{"compound": "chlorinated m-HfO2(-111), Cl areal density 9.2 × 10¹⁴ cm⁻²", "system": "ligand transfer Cl* + HI → I* + HCl, which hands I to a top Hf atom (originally bonded to 4 O and 3 Cl), surface unit cell of 1.31 nm²", "method": "ωB97M-V//r²SCAN+rVV10", "remark": "r2SCAN+rVV10 missed its lab check on barriers; a lower path may exist; includes the strain of a crowded layer; the product has a lower form; the saddle may be that of another motion", "overall barrier including desorption (largest rise from any state to a later one) [eV]": 2.06}
{"compound": "H-covered GaN(0001)-2×2 with N adatoms", "system": "reaction NH2(g) + H* → NH3(g) (abstraction by a radical) at a surface N adatom, 1.05 nm² cell", "method": "HSE06-D3(BJ)//r²SCAN+rVV10", "remark": "r2SCAN+rVV10 missed its lab check on barriers; the products lie above the transition state; the saddle covers only part of the step; the saddle may be that of another motion; the surface has already gained unpaired spins", "overall energy barrier including desorption (largest rise from any state to a later one) [eV]": 1.79}
{"compound": "diffusion of subsurface Cl toward the Ti(0001) surface", "system": "initial state: most stable subsurface site down to 2.15 Å, final state: most stable surface site, 1.9 Cl atoms nm⁻²", "method": "rev-vdW-DF2", "remark": "not checked against measurements; magnetic, but relaxed without spin", "overall activation barrier Ea (not ZPE-corrected) [eV]": 0.13, "zero-point energy correction to the barrier [eV]": -0.02, "rate prefactor ν at 300 °C [s⁻¹]": 6.2e+12}
{"compound": "outward N diffusion step at the TiSi(210) surface terminated by Si and Ti", "system": "axes b < c < a, the most weakly bound atom of an adsorbed layer of 5.1 N atoms/nm² (5 per cell), with the others left on the surface, from its most stable site 2.15 to 4.3 Å deep to that up to 2.15 Å deep", "method": "r²SCAN+rVV10 on rescaled rev-vdW-DF2 geometries", "remark": "not checked against measurements", "overall activation barrier Ea (not ZPE-corrected) [eV]": 1.08}
{"compound": "inward diffusion of N at the ferromagnetic Co(0001) surface", "system": "initial state: most stable subsurface site down to 2.15 Å, final state: most stable site 2.15–4.3 Å deep, moving atom: the most weakly adsorbed of 2 N per cell (4.2 nm⁻²), others remain adsorbed", "method": "r²SCAN+rVV10 on rescaled rev-vdW-DF2 geometries", "remark": "not checked against measurements", "overall activation barrier Ea (not ZPE-corrected) [eV]": 1.60}
{"compound": "inward diffusion of N at the stepped Ru(10-15) surface", "system": "the most weakly bound atom of an adsorbed layer of 9.9 N atoms/nm² (10 per cell), with the others left on the surface, from its most stable site up to 2.15 Å deep to that 2.15 to 4.3 Å deep", "method": "RPBE on rescaled rev-vdW-DF2 geometries", "remark": "not checked against measurements", "overall activation barrier Ea (not ZPE-corrected) [eV]": 1.85}
{"compound": "hydroxylated wurtzite ZnO(0001) surface with a bridging OH density of 5.6 nm⁻²", "system": "reaction O-H* + Zn(acac)2 → O-Zn(acac)* + Hacac (first ligand exchange), surface cell area 1.08 nm²", "method": "RPBE//r²SCAN+rVV10", "remark": "r2SCAN+rVV10 missed its lab check on barriers; the polar slab has an unscreened field", "overall energy barrier including desorption (largest rise from any state to a later one) [eV]": 1.37}
{"compound": "α-cristobalite SiO2(101) surface with 4.9 single silanol groups/nm²", "system": "reaction O-Al(iBu)2* → O-AlH(iBu)* + Me2C=CH2 (β-hydride elimination; following O-H* + Al(iBu)3 → O-Al(iBu)2* + isobutane; the grafted Al is bonded to one O and one OH of the surface), 1.63 nm² surface cell", "method": "HSE06-D3(BJ)//r²SCAN+rVV10 with a ωB97M-V cluster correction", "remark": "not checked against measurements; a higher saddle may lie on the way; the path ends above the lowest product, and the step's own rise may be far lower", "overall energy barrier including desorption (largest rise from any state to a subsequent one) [eV]": 2.05}
{"compound": "outward diffusion of F at the Ni-terminated δ-Ni2Si(100) surface", "system": "with b < a < c, F loading of 1.9 atoms/nm², from the most stable site in the first 2.15 Å beneath the surface out to the most stable surface site", "method": "BEEF-vdW on rescaled rev-vdW-DF2 geometries", "remark": "not checked against measurements; the saddle leads to a state with a displaced host atom", "overall activation barrier Ea (not ZPE-corrected) [eV]": 0.33}
{"compound": "hydroxylated rutile SnO2 (110) surface with terminal and bridging OH densities of 4.7 and 4.7 nm⁻² respectively", "system": "reaction O-H* + In(acac)3 → O-In(acac)2* + Hacac (first ligand exchange), surface cell area 1.29 nm²", "method": "rev-vdW-DF2//r²SCAN+rVV10", "remark": "r2SCAN+rVV10 missed its lab check on barriers; sensitive to the slab's thickness; the saddle may be that of another motion", "overall energy barrier including desorption (largest rise from any state to a later one) [eV]": 0.71}
{"compound": "Pt(111) with 0.25 ML O in fcc hollow sites (2×2)", "system": "etch step *Pt + *OH + HBr(g) → *Pt-Br + H2O(g) (HBr turning OH into H2O; once the site has reacted with 1 HBr), surface unit cell of 1.07 nm²", "method": "r²SCAN+rVV10", "remark": "not checked against measurements; a higher saddle may lie on the way; its electronic state is in doubt; no saddle was found; the barrier from the intact adsorbed state is unknown", "overall barrier including desorption (largest rise from any state to a later one) [eV]": 0.50}
{"compound": "diffusion of subsurface N toward the Cu(100) surface", "system": "N overlayer of areal density 5.1 nm⁻² (3 atoms per cell), most weakly held atom rising from its optimal site 2.15 to 4.3 Å beneath the surface to its optimal site no more than 2.15 Å beneath it, remainder left adsorbed", "method": "rev-vdW-DF2", "remark": "not checked against measurements", "overall activation barrier Ea (not ZPE-corrected) [eV]": 0.98, "zero-point energy correction to the barrier [eV]": -0.03, "rate prefactor ν at 300 °C [s⁻¹]": 8.5e+12}
{"compound": "inward hopping of O at the Si termination of tetragonal WSi2(112)", "system": "initial state: most stable subsurface site down to 2.15 Å, final state: most stable site 2.15–4.3 Å deep, moving atom: the most weakly adsorbed of 4 O per cell (4.8 nm⁻²), others remain adsorbed", "method": "r²SCAN+rVV10 on rescaled rev-vdW-DF2 geometries", "remark": "not checked against measurements; a lower route may have been missed", "overall activation barrier Ea (not ZPE-corrected) [eV]": 2.76}
{"compound": "LiF(100)", "system": "ligand transfer F* + SiCl(CH3)3 → Cl* + SiF(CH3)3, which hands Cl to a top Li atom (originally bonded to 5 F), 1.18 nm² cell", "method": "HSE06-D3(BJ)//r²SCAN+rVV10", "remark": "r2SCAN+rVV10 missed its lab check on barriers; the product has a lower form", "overall barrier including desorption (largest rise from any state to a later one) [eV]": 2.06}
{"compound": "MgCl2(10-14)", "system": "ligand transfer Cl* + Si(CH3)3(NMe2) → NMe2* + SiCl(CH3)3, which hands NMe2 to a top Mg atom (originally bonded to 5 Cl), 1.56 nm² cell", "method": "ωB97M-V//r²SCAN+rVV10", "remark": "r2SCAN+rVV10 missed its lab check on barriers; includes a rearrangement after desorption", "overall barrier including desorption (largest rise from any state to a later one) [eV]": 2.41}
{"compound": "hydrogen in-diffusion at the stepped Rh(211) surface", "system": "θ_H = 1.4 atoms/nm², lowest surface minimum → lowest subsurface minimum ≤ 2.15 Å deep", "method": "rev-vdW-DF2", "remark": "this method missed its lab check", "overall activation barrier Ea (not ZPE-corrected) [eV]": 0.89, "zero-point energy correction to the barrier [eV]": 0.02, "rate prefactor ν at 300 °C [s⁻¹]": 5.6e+12}
{"compound": "migration of the H atom from a deeper site toward the Si-terminated (011) surface of PtSi", "system": "b < a < c setting, least strongly bound H of an adlayer of 10.1 nm⁻² (8/cell), others kept on the surface, most stable subsurface site (≤ 2.37 Å deep) → most stable surface site", "method": "RPBE on rescaled rev-vdW-DF2 geometries", "remark": "not checked against measurements", "overall activation barrier Ea (not ZPE-corrected) [eV]": 0.27}
{"compound": "hydroxylated monoclinic ZrO2(001) surface bearing 7.5 bridging OH per nm²", "system": "reaction O-Zr(C5H5)(NMe2)2* + H2O → O-Zr(C5H5)(NMe2)(OH)* + HNMe2 (co-reactant's ligand exchange; following O-H* + ZrCp(NMe2)3 → O-Zr(C5H5)(NMe2)2* + HNMe2; the grafted Zr is bonded to two O and one OH of the surface), 1.07 nm² surface cell", "method": "HSE06-D3(BJ)//r²SCAN+rVV10", "remark": "r2SCAN+rVV10 missed its lab check on barriers; a higher saddle may lie on the way; the barrier may be largely the molecule's release from another site; the path ends above the lowest product, and the step's own rise may be far lower", "overall energy barrier including desorption (largest rise from any state to a subsequent one) [eV]": 0.84}
{"compound": "Si(100)-(2×1):H, one H per surface dimer atom", "system": "reaction Si-H* + Mn(iPr-amd)2 → Si-Mn(iPr-amd)* + HiPr-amd (ligand exchange on a hydrogen-ended surface; iPr-amd = N,N'-diisopropylacetamidinato), surface cell area 1.18 nm²", "method": "RPBE//r²SCAN+rVV10", "remark": "not checked against measurements", "overall energy barrier including desorption (largest rise from any state to a later one) [eV]": 2.68}
{"compound": "outward diffusion of O at the Mo/Si-terminated tetragonal MoSi2(110) surface", "system": "1.9 × 10¹⁴ O atoms/cm², migration from the most favorable site 2.15–4.3 Å deep to the most favorable one no deeper than 2.15 Å", "method": "r²SCAN+rVV10 on rescaled rev-vdW-DF2 geometries", "remark": "not checked against measurements", "overall activation barrier Ea (not ZPE-corrected) [eV]": 0.86}
{"compound": "hydroxylated bixbyite In2O3(111), with 3.4 bridging OH per nm²", "system": "etch step *In + *OH + HF(g) → *In-F + H2O(g) (HF turning OH into H2O), 1.78 nm² cell", "method": "HSE06-D3(BJ)//r²SCAN+rVV10", "remark": "not checked against measurements; a higher saddle may lie on the way; includes a rearrangement after desorption; no saddle was found; the barrier from the intact adsorbed state is unknown", "overall energy barrier (largest increase from any state to a subsequent one, including desorption) [eV]": 0.86}
{"compound": "(110)-oriented GaSb with a clean surface", "system": "etch step *Ga + *SbH2 + HF(g) → *Ga-F + SbH3(g) (HF turning SbH2 into SbH3; once the site has reacted with 2 HF), surface unit cell of 1.58 nm²", "method": "rev-vdW-DF2//r²SCAN+rVV10", "remark": "not checked against measurements; a better way to the gas may need less; a higher saddle may lie on the way; the reference surface relaxed to a lower form", "overall barrier including desorption (largest rise from any state to a later one) [eV]": 1.37}
{"compound": "Ge(001)-(2×1)-H surface", "system": "reaction GeH3(g) + H* → GeH4(g) (abstraction by a radical) at a surface Sn atom next to Ge, surface cell area 2.56 nm²", "method": "RPBE//r²SCAN+rVV10", "remark": "r2SCAN+rVV10 missed its lab check on barriers; no saddle was found", "overall energy barrier including desorption (largest rise from any state to a later one) [eV]": 0.00}
{"compound": "(01-12) facet of InF3", "system": "ligand transfer F* + SiBr4 → Br* + SiFBr3, which hands Br to a top In atom (originally bonded to 6 F), surface unit cell of 1.17 nm²", "method": "r²SCAN+rVV10", "remark": "this method missed its lab check on barriers; a more strongly bound state lies off this path", "overall barrier including desorption (largest rise from any state to a later one) [eV]": 0.28}